DFT results

[GGA-PBEsol] wurtzite InN [P63mc], P on In's site, charge +2 (remark: the host's gap nearly or wholly closes in this functional): stretching force constant between P and N (the nearest N) = 10.3 eV/Å², stretching force constant between P and N (the 2nd to 4th nearest N) = 9.6 eV/Å²